[r2SCAN] NaBaIrH6 in F-43m: sodium electric field gradient (Vzz) = 0.00 ×10²¹ V/m², barium electric field gradient (Vzz) = 0.00 ×10²¹ V/m², iridium electric field gradient (Vzz) = 0.00 ×10²¹ V/m², hydrogen electric field gradient (Vzz) = 1.17 ×10²¹ V/m², EFG asymmetry parameter η at the H site = 0.17, unsigned quadrupole coupling constant (QCC) of H = 0.081 MHz
[r2SCAN] Pb8Cd(BO3)6 in R-3: average QTAIM charge of Pb = 1.40 e, average QTAIM charge of Cd = 1.40 e, average QTAIM charge of B = 2.40 e, average QTAIM charge of O = -1.50 e
[r2SCAN] Sc(H2PO4)3 in R3c: density-of-states mass of conduction electrons = 7.3 m_e, CB effective density of states at room temperature = 5e+20 cm⁻³, CB1–CB2 separation = 0.00 eV, effective mass (holes) = 8.5 m_e, density-of-states mass md* for holes = 6.8 m_e, Nv at room temperature = 4.5e+20 cm⁻³
[r2SCAN] MgV6Ge6 in P6/mmm: dNN(Mg–Ge) = 2.58 angstrom, first-neighbor distance r(V–V) = 2.59 angstrom, dNN(V–Ge) = 2.60 angstrom